Compound	Symmetry	Case	Theory	Remark	Result
InS	#166	n-type carriers	HSE06 + spin-orbit coupling	-	highest power factor over relaxation time (with a coefficient of at least 100 microvolt per K, 600 K) 4.7 ×10¹⁰ W/(m K² s); highest power factor over relaxation time (with a coefficient of at least 100 microvolt per K, 900 K) 10 ×10¹⁰ W/(m K² s)
KSe3	#5	holes in the valence band	r2SCAN + spin-orbit coupling	The undoped crystal's own electrons and holes change the coefficient by 10 μV/K or more up to 10¹⁸ per cm³ at 600 K and up to 10¹⁹ at 900 K, and the second set's often at heavier doping and lower temperature too. Those values, of which some even have their sign reversed, hang on the gap, and on giving electrons and holes the same relaxation time. r2SCAN usually makes a gap too narrow. HSE06 gives these bands a gap of 1.12 eV	highest power factor over relaxation time (300 K) 4.0 ×10¹⁰ W/(m K² s); highest power factor over relaxation time (600 K) 11 ×10¹⁰ W/(m K² s); highest power factor over relaxation time (900 K) 17 ×10¹⁰ W/(m K² s)
Li2(BF4)F	#141	holes in the valence band	r2SCAN + spin-orbit coupling	The holes are so heavy that they may hop rather than move in bands, which the calculation assumes	highest power factor over relaxation time (300 K) 5.5 ×10¹⁰ W/(m K² s); highest power factor over relaxation time (600 K) 4.9 ×10¹⁰ W/(m K² s); highest power factor over relaxation time (900 K) 4.5 ×10¹⁰ W/(m K² s)
Ag2GeSiTe4	#42	n-type carriers	r2SCAN + spin-orbit coupling	The undoped crystal's own electrons and holes change the coefficient by 10 μV/K or more up to 10¹⁸ per cm³ at 300 K, up to 10¹⁹ at 600 K and up to 10¹⁹ at 900 K, and the second set's often at heavier doping and lower temperature too. Those values hang on the gap, and on giving electrons and holes the same relaxation time. r2SCAN usually makes a gap too narrow. HSE06 gives these bands a gap of 0.41 eV	highest power factor over relaxation time (with a coefficient of at least 100 microvolt per K, 300 K) 2.1 ×10¹⁰ W/(m K² s); highest power factor over relaxation time (with a coefficient of at least 100 microvolt per K, 600 K) 48 ×10¹⁰ W/(m K² s)